DFT results

formula & space group & case & method & remark & result \\
\hline
trigonal ReSiTi & P31m & molybdenum-on-rhenium substitution, on 1 of 9 sublattice sites & AM05 & doubtful: it includes the strain energy of another functional's geometry & energy of substitution 0.44 eV \\
ZrNbN2 & P-6m2 & - & r2SCAN+rVV10 & - & density of states within about 0.2 eV of the Fermi energy 0.385 states/eV per atom; Fermi velocity averaged over the Fermi surface 4.225 10⁵ m/s \\
tetragonal Ge$_2$HfO$_8$Sn & I-4 & antimony-on-germanium substitution (site 1 of 2), on 1 of 8 sublattice sites & GGA-PBE & - & cell parameter a 4.896 Å; cell parameter along the c axis 10.97 Å; average nearest-neighbor distance at the 4-coordinate dopant site 2.070 Å; ΔV/V (per-atom volumes) 2.942 % \\
monoclinic Al$_2$Ga$_3$InN$_6$ & Pm & scandium-on-aluminum substitution (site 2 of 2), on 1 of 4 sublattice sites & r2SCANh & - & calculated width of the largest electronic gap close to E$_F$ 2.580 eV; calculated energy gap between occupied and unoccupied states 2.580 eV \\